DFT results

Crystal	Space group	Theory	Remark	E_f [eV per atom]
In2PSb	P3m1, no. 156	r2SCAN	-	-0.25
BiAlO3	P6_3/mmc, no. 194	SevenNet-l3i5 (machine-learned potential)	-	-1.94
TaWMo2P4	P3m1, no. 156	PW91	doubtful: it includes the strain energy of another functional's geometry	0.01
Sn2GeC5	P3m1	r2SCAN	doubtful: it includes the strain energy of another functional's geometry	1.19